LiBr [I4/mmm], neutral Br vacancy defect ($\mathrm{Vac_{Br}}$), +2% biaxial (001) strain, 32-atom supercell, Br-rich conditions by MACE-MPA-0+D3(BJ) (machine-learned potential) => formation energy 3.31 eV
Ga2Te2ClI [P2/m], sheet, 4 layers by PET-MAD-S 1.6+D3(BJ) (machine-learned potential) => cleavage energy 0.21 J/m²
Re$_2$SiGe [P2$_1$] by GGA-PBEsol => density of states within about 0.2 eV of the Fermi level 0.711 states/eV per atom
LiCo3Fe3Si4 [R3m] by GGA-PBE => net magnetic moment 0.51 μB per atom
SnSiO4 [Cmmm], (010) surface, 9.6 Å film by GGA-PBE => ionization potential 6.90 eV
WMoTe$_4$ [Pm] by DFT-LDA => density of states within about 0.4 eV of the Fermi level 0.334 states/eV per atom
beta-Si$_3$N$_4$(0001) surface [P6$_3$/m], 5.8 Å thick by RPBE => electron affinity 3.74 eV [lab value: Si3N4 (amorphous): electron affinity = 2 eV]
2H-WSSe by PBE+D3(BJ) => formation energy -0.76 eV per atom
Sc$_2$F$_3$Br$_3$, Se dopant on a Br site ($\mathrm{Se_{Br}}$) in a sheet, 1-in-12 replacement by r2SCAN+rVV10 => net spin moment of the cell 1 μB, largest spin moment on one atom 0.527 μB
HfVS$_4$ [P2/m] by GGA-PBE => density of states within about 0.2 eV of the Fermi level 0.460 states/eV per atom, spin polarisation near the Fermi level 88.85 %, largest spin moment on one atom 1.147 μB
Sn$_2$SiGe$_5$ [Cm] by DFT-LDA => volume 24.2 Å³ per atom
Ba$_3$GaN$_3$, (0001)-oriented film, roughly 8 angstroms thick, using the ordered phase's crystallographic axes, outermost gallium atoms replaced by indium by r²SCAN => ionization potential 3.10 eV